PBEsol+D3 gives MgGa2PbN4 (Pmm2) (remark: doubtful: it includes the strain energy of another functional's geometry) a heat of formation of -0.45 eV per atom.

r2SCAN predicts that K3HCl2 (P-3m1) has a lowest ω_opt(Γ) (< 0 if imaginary) of 68.13 1/cm, an ε∞ (isotropic average) of 2.342, an isotropically averaged refractive index n(λ → ∞) of 1.530 and a birefringence (ne − no) of -0.002.

r2SCAN predicts that Zn2CdO3 (Immm) has a density ρ of 6.442 g/cc and a length of lattice vector a of 2.983 Å.

PBEsol predicts that In2AlAs2Sb (Imm2) has a volume of 28.4 A^3/atom.

r2SCAN gives inverse Heusler Fe2CoSi (+0.75% equibiaxial strain in (001)) a DOS within ~0.2 eV of EF of 0.532 states/eV per atom, a mean Fermi velocity ⟨vF⟩ of 3.888 10⁵ m/s, a spin polarization near EF of -13.05 %, a largest local magnetic moment (spin contribution) of 2.832 Bohr magnetons, a strain energy Es of 0.968 meV atom⁻¹ and a half-trace of the in-plane stress tensor (compression negative) of 1.676 GPa.

r2SCAN+SOC predicts that Ba2Au4ZnGaIn2 (C222, #21) has a heat of formation of -0.60 eV per atom.

GW (G0W0@r2SCAN) gives BeCuAgGeS4 (I-4, #82) a calculated minimum direct band gap of 1.580 eV.

PBEsol gives Sc4TiO4 (I4/m, #87) a lowest ω_opt(Γ) (< 0 if imaginary) of 179.8 1/cm, an e-ph resistivity at 300 K (I ∥ ab) of 48.46 μΩ-cm, a ρph(300 K) along c of 109.4 μΩ-cm, a λep of 0.619 and an average distance an electron travels between collisions at 300 K of 2.548 nm.